First-principles data

ordered Al0.75Ga0.25P in Pm, No. 6 by PET-MAD-S 1.6 (machine-learned potential) → average volume per atom 20.5 Å^3/atom
ordered NiGe0.5Si0.5 in Pmn21, No. 31 by DFT-PBEsol → average volume per atom 12.5 Å^3/atom
ordered Hf0.25Ti0.75O2 in Cmmm, No. 65 by SevenNet-l3i5 (machine-learned potential) → average volume per atom 11.2 Å^3/atom
ordered Ga0.5Al0.5P in R3m, No. 160 by DFT-PBEsol → average volume per atom 20.3 Å^3/atom